Computed values

tetragonal rutile VO<sub>2</sub>, substitutional aluminum impurity at the vanadium site, substituted fraction x = 1/8; r2SCAN (remark: doubtful: it includes the strain energy of another functional's geometry); substitution energy -0.8 eV
ordered Sn<sub>0.125</sub>Ge<sub>0.875</sub> (Pmm2), substitutional antimony impurity at the tin site, substituted fraction x = 1/4; PBE (remark: doubtful: it includes the strain energy of another functional's geometry); substitution energy 0.3 eV
HfNbSnS<sub>6</sub> (P3m1), substitutional titanium impurity at the hafnium site, substituted fraction x = 1/4; PBE+D3(BJ); substitution energy 0.8 eV
YB<sub>2</sub>C<sub>2</sub> (C2/m), substitutional oxygen impurity at the boron site, substituted fraction x = 1/12; MACE-MPA-0 (machine-learned potential); substitution energy 0.7 eV
2H-MoSe2 (P63/mmc), In substituting for Mo, 1 in 8; PBE+D3(BJ); substitution energy 4.6 eV
PdNiGeSi (Pmc2<sub>1</sub>), substitutional copper impurity at the nickel site, substituted fraction x = 1/8; PBEsol; substitution energy 1.1 eV
LaBiO<sub>3</sub> (R3c), substitutional lead impurity at the bismuth site, substituted fraction x = 1/6; PBE (remark: doubtful: it includes the strain energy of another functional's geometry); substitution energy 1.0 eV
MnS (R-3m), substitutional antimony impurity at the manganese site, substituted fraction x = 1/14; r²SCAN+rVV10 (remark: doubtful: it includes the strain energy of another functional's geometry); substitution energy 3.8 eV
ordered Ge<sub>0.4</sub>Sn<sub>0.6</sub> (C2/m), substitutional bismuth impurity at the germanium site (site 1 of 2), substituted fraction x = 1/12; PBEsol; substitution energy 0.2 eV
ordered Sn<sub>0.2</sub>Ge<sub>0.8</sub>Se<sub>0.4</sub>Te<sub>0.6</sub> (Cm), substitutional bismuth impurity at the selenium site (site 2 of 2), substituted fraction x = 1/6; PBEsol (remark: doubtful); substitution energy 1.2 eV
SiGe (P1), B substituting for Si (site 3 of 6), 1 in 12; PBE; substitution energy 1.0 eV
ordered In<sub>0.5</sub>Al<sub>0.5</sub>N (P3m1), substitutional cadmium impurity at the aluminum site (site 1 of 3), substituted fraction x = 1/9; PBE; substitution energy 4.3 eV
Li2TaNbO6 (R3), Mg substituting for Li (site 2 of 2), 1 in 8; MACE-MPA-0 (machine-learned potential); substitution energy -1.0 eV
ordered Si<sub>2.5</sub>Ge<sub>0.5</sub>N<sub>4</sub> (Pm), substitutional carbon impurity at the nitrogen site (site 1 of 8), substituted fraction x = 1/16; PBE+D3 (remark: doubtful: it includes the strain energy of another functional's geometry); substitution energy 3.4 eV
NaCdSb (Pnma), substitutional gallium impurity at the cadmium site, substituted fraction x = 1/8; MACE-MPA-0+D3(BJ) (machine-learned potential); substitution energy 0.2 eV
ScInGa<sub>2</sub>O<sub>6</sub> (R3), substitutional tin impurity at the indium site, substituted fraction x = 1/4; vdW-DF2 (remark: doubtful: it includes the strain energy of another functional's geometry); substitution energy 1.2 eV
Si<sub>9</sub>C (R3m), substitutional boron impurity at the carbon site, substituted fraction x = 1/4; PBEsol; substitution energy -1.0 eV
AlNbO<sub>4</sub> (Pbcn), substitutional nitrogen impurity at the oxygen site (next to 1 Al and 2 Nb), substituted fraction x = 1/32; MACE-MPA-0 (machine-learned potential); substitution energy 4.8 eV
cubic BaSnO<sub>3</sub>, substitutional zirconium impurity at the tin site, substituted fraction x = 1/7; PBEsol; substitution energy -5.8 eV
PdTe<sub>2</sub> (Pa-3), substitutional chlorine impurity at the tellurium site, substituted fraction x = 1/16; SevenNet-0 (machine-learned potential) (remark: doubtful: it includes the strain energy of another functional's geometry); substitution energy -0.2 eV
rutile-type RhO<sub>2</sub>, substitutional chlorine impurity at the oxygen site, substituted fraction x = 1/16; SevenNet-0 (machine-learned potential); substitution energy 1.6 eV
RbCl (R-3m), substitutional sulfur impurity at the chlorine site, +1% biaxial strain in the (111) plane, 1/16 doping; PBE; substitution energy 3.4 eV
ordered Zr<sub>0.4</sub>Ti<sub>0.6</sub> (Cm), substitutional niobium impurity at the titanium site (site 2 of 6), substituted fraction x = 1/18; MACE-MPA-0 (machine-learned potential); substitution energy 0.1 eV
ordered Ga<sub>0.5</sub>Al<sub>0.5</sub>As (P3m1), substitutional tin impurity at the aluminum site, -0.8% biaxial strain in the (0001) plane, 1/9 doping; r2SCAN (remark: doubtful: it includes the strain energy of another functional's geometry); substitution energy 2.2 eV